DFT results

When PbGeS2 in Pmn21 is calculated with r2SCAN+rVV10, the density is 6.08 g/cm³, the formation energy with respect to competing phases is 70 meV atom⁻¹ and the cohesive energy E_c is 3.77 eV atom⁻¹.

We ran r²SCAN on monoclinic Tb(SeO₃)F in P2₁/m, no. 11 and found that its density is 4.98 g/cm³ and its formation energy with respect to competing phases is 15 meV atom⁻¹.

When tetragonal Nb₅Al₃ in I4/mcm, no. 140 is calculated with r2SCAN+rVV10, the density is 6.62 g/cm³, the formation energy with respect to competing phases is 51 meV atom⁻¹, the cohesive energy E_c is 5.94 eV atom⁻¹ and the density of states at the Fermi level is 0.54 per eV per atom.

When tetragonal LaCuSbO in P4/nmm, no. 129 is calculated with r²SCAN, the density is 6.87 g/cm³, the formation energy with respect to competing phases is 17 meV atom⁻¹, the cohesive energy E_c is 5.14 eV atom⁻¹ and the density of states at the Fermi level is 0.34 per eV per atom.

We ran r²SCAN on orthorhombic YPdSn in Pnma, no. 62 and found that its density is 7.87 g/cm³, its formation energy with respect to competing phases is -53 meV atom⁻¹, its cohesive energy E_c is 4.80 eV atom⁻¹ and its density of states at the Fermi level is 0.43 per eV per atom.

We ran r²SCAN on Sc27(CN)N26 in I4mm and found that its density is 4.25 g/cm³, its cohesive energy E_c is 6.52 eV atom⁻¹ and its density of states at the Fermi level is 0.087 per eV per atom.

We ran r²SCAN on hexagonal Nb₂Mn₃Si in P6₃/mmc, no. 194 and found that its density is 7.67 g/cm³, its formation energy with respect to competing phases is 21 meV atom⁻¹, its cohesive energy E_c is 4.85 eV atom⁻¹ and its density of states at the Fermi level is 0.83 per eV per atom.

We ran r²SCAN on orthorhombic Fe₃Al₂ in Fdd2, no. 43 and found that its density is 5.82 g/cm³, its formation energy with respect to competing phases is 82 meV atom⁻¹, its cohesive energy E_c is 4.39 eV atom⁻¹ and its density of states at the Fermi level is 0.49 per eV per atom.

When BaSnSb2 in I4/mcm is calculated with r2SCAN+rVV10, the density is 6.20 g/cm³, the formation energy with respect to competing phases is 7 meV atom⁻¹, the cohesive energy E_c is 3.49 eV atom⁻¹ and the density of states at the Fermi level is 0.15 per eV per atom.

When hexagonal Ba₈Zn₇Tc(CO₃)₈F₁₆ in P6̄, no. 174 is calculated with PBE0, the density is 4.93 g/cm³ and the formation energy with respect to competing phases is 41 meV atom⁻¹.

When Cu2ZnGeSe2S2 in C2 is calculated with r²SCAN, the density is 5.04 g/cm³, the formation energy with respect to competing phases is 12 meV atom⁻¹ and the cohesive energy E_c is 3.51 eV atom⁻¹.

When triclinic ordered GeSe₀.₂₅S₀.₇₅ in P1̄, no. 2 is calculated with r2SCAN+D4, the density is 4.40 g/cm³ and the formation energy with respect to competing phases is 21 meV atom⁻¹.

When monoclinic CaMg₃Si₄O₁₂ in C2, no. 5 is calculated with r²SCAN, the density is 3.20 g/cm³, the formation energy with respect to competing phases is 16 meV atom⁻¹ and the cohesive energy E_c is 6.11 eV atom⁻¹.

We ran r²SCAN on rhombohedral Bi₁₆Sc₁₅TaO₄₈ in R3, no. 146 and found that its density is 7.51 g/cm³, its formation energy with respect to competing phases is 60 meV atom⁻¹ and its cohesive energy E_c is 5.52 eV atom⁻¹.

We ran rev-vdW-DF2 on trigonal Bi₂Se in P3̄m1, no. 164 and found that its density is 8.81 g/cm³, its formation energy with respect to competing phases is 50 meV atom⁻¹ and its density of states at the Fermi level is 0.53 per eV per atom.

We ran r2SCAN+U on monoclinic Ti₂VO₄ in C2/m, no. 12 and found that its density is 4.47 g/cm³ and its formation energy with respect to competing phases is 37 meV atom⁻¹.

When rhombohedral Pt₃₉Ag₂₆F in R3, no. 146 (spin-unpolarized) is calculated with r²SCAN, the density is 16.52 g/cm³, the cohesive energy E_c is 4.53 eV atom⁻¹ and the density of states at the Fermi level is 0.723 per eV per atom.

When monoclinic Nb₂Te₃ in C2/m, no. 12 is calculated with r²SCAN, the density is 6.96 g/cm³, the formation energy with respect to competing phases is 28 meV atom⁻¹, the cohesive energy E_c is 4.46 eV atom⁻¹ and the density of states at the Fermi level is 0.41 per eV per atom.

When BaPd4Bi12 in Im-3 is calculated with r2SCAN+rVV10, the density is 10.45 g/cm³, the formation energy with respect to competing phases is 6 meV atom⁻¹, the cohesive energy E_c is 3.27 eV atom⁻¹ and the density of states at the Fermi level is 0.57 per eV per atom.

When orthorhombic LaAg₂Bi₂ in Cmcm, no. 63 is calculated with r2SCAN+rVV10, the density is 9.93 g/cm³, the formation energy with respect to competing phases is 32 meV atom⁻¹, the cohesive energy E_c is 3.66 eV atom⁻¹ and the density of states at the Fermi level is 0.26 per eV per atom.

We ran r²SCAN on trigonal Gd₂SiI₂ in P3̄m1, no. 164 and found that its density is 5.72 g/cm³, its formation energy with respect to competing phases is -8 meV atom⁻¹ and its cohesive energy E_c is 4.34 eV atom⁻¹.

When CdIn16Ge7Te32 in I-4 is calculated with GGA-PBEsol, the density is 5.54 g/cm³ and the formation energy with respect to competing phases is 79 meV atom⁻¹.

We ran r²SCAN on tetragonal Ta₄NiGe in P4/mcc, no. 124 and found that its density is 14.67 g/cm³, its formation energy with respect to competing phases is 45 meV atom⁻¹, its cohesive energy E_c is 7.05 eV atom⁻¹ and its density of states at the Fermi level is 0.65 per eV per atom.

When Heusler ScPd₂Al is calculated with r²SCAN, the density is 7.41 g/cm³, the formation energy with respect to competing phases is -34 meV atom⁻¹, the cohesive energy E_c is 4.92 eV atom⁻¹ and the density of states at the Fermi level is 0.46 per eV per atom.

We ran r²SCAN on tetragonal Ti₅N₄ in I4/m, no. 87 and found that its density is 5.19 g/cm³, its formation energy with respect to competing phases is 13 meV atom⁻¹, its cohesive energy E_c is 6.54 eV atom⁻¹ and its density of states at the Fermi level is 0.47 per eV per atom.

When marcasite iron disulphide in Pnnm, no. 58 is calculated with r²SCAN, the density is 4.93 g/cm³, the formation energy with respect to competing phases is -94 meV atom⁻¹ and the cohesive energy E_c is 4.04 eV atom⁻¹. In the lab, it shows a density of 4.89 g/cm³ (marcasite) and a cohesive energy of 3.92 eV per atom (marcasite).

We ran r2SCAN+U on β-lithium vanadyl arsenate and found that its density is 3.89 g/cm³ and its formation energy with respect to competing phases is -28 meV atom⁻¹.

When Ca3Ni4As4 in Immm is calculated with r²SCAN, the density is 5.60 g/cm³, the formation energy with respect to competing phases is 1 meV atom⁻¹, the cohesive energy E_c is 4.13 eV atom⁻¹ and the density of states at the Fermi level is 0.53 per eV per atom.

We ran r²SCAN on tetragonal GdFe₂Ge₂ in I4/mmm, no. 139 and found that its density is 8.14 g/cm³, its formation energy with respect to competing phases is -22 meV atom⁻¹, its cohesive energy E_c is 4.67 eV atom⁻¹ and its density of states at the Fermi level is 0.34 per eV per atom.

We ran r²SCAN on orthorhombic Sc₄RhCu₃ in Pmmm, no. 47 and found that its density is 5.83 g/cm³, its formation energy with respect to competing phases is 8 meV atom⁻¹, its cohesive energy E_c is 4.62 eV atom⁻¹ and its density of states at the Fermi level is 0.69 per eV per atom.

When monoclinic Cu₂CdSnSe₃S in Cm, no. 8 is calculated with r2SCAN+rVV10, the density is 5.58 g/cm³, the formation energy with respect to competing phases is 15 meV atom⁻¹ and the cohesive energy E_c is 3.47 eV atom⁻¹.

We ran optB86b-vdW on cubic GeF₄ (tetrafluorogermane) in I4̄3m, no. 217 and found that its density is 3.04 g/cm³ and its formation energy with respect to competing phases is -526 meV atom⁻¹. When it is measured, the density is 3.148 g/cm³ (solid).